First-principles data

1. cyclo[C(CH2CH3)(O)CCHCHCH](ads) + O(ads) → cyclo[C(CH2CH3)(O)CCCHCH](ads) + OH(ads) on Ru(10-15): harmonic transition-state theory on RPBE//rev-vdW-DF2 log10 of the forward reaction rate per site in s⁻¹ at unit coverages and 200 °C -2.6, log10 of the forward reaction rate per site in s⁻¹ at unit coverages and 300 °C 0.2, log10 of the forward reaction rate per site in s⁻¹ at unit coverages and 400 °C 2.2, log10 of the site-normalized backward rate constant in s⁻¹ at unit coverages, 300 °C 0.1